First-principles data

At the r2SCAN on r2SCAN+rVV10 geometries level, a freestanding (110)-oriented tetragonal ZrO₂ (P42/nmc) thin film with a thickness of 6 cation layers (indexed to lattice parameters 3.6, 3.6 and 5.2 Å, peroxo groups on both faces, from 1 added O per 26 Å² cell on each) (remark: not checked against measurements; the bare film is only metastable; it may have no barrier to the lower form; only metastable) shows an E_ads per O bound as peroxide (vs. bare film + O₂, negative if favorable) of -0.118 eV.
At the one-shot HSE06 on r2SCAN+rVV10 orbitals and geometries level, a free-standing (010) slab of polar orthorhombic (Pca21) Hf₀.₅Zr₀.₅O₂ with 6 cation layers ([001] polar axis, Hf and Zr on alternating atomic planes, HF adsorbed on both surfaces at 1 per 27 Å² each) (remark: not checked against measurements; the bare film is only metastable) shows an integral adsorption energy per HF, starting from the uncovered film (negative for exothermic uptake) of -2.230 eV.
According to r2SCAN on r2SCAN+rVV10 geometries, a free-standing (101) film of 8 cation layers cut from polar orthorhombic (Pca21) HfO2 (polar axis c, with 2 × (OH⁻ added on the positive face and H⁺ added on the negative face) per 36 Å² cell) (remark: not checked against measurements; includes the effect of the field from its faces' net charge; the bare film is only metastable) has an E_ads per charge pair put on the faces of the bare film by taking up H₂O (negative if favourable) of -2.262 eV.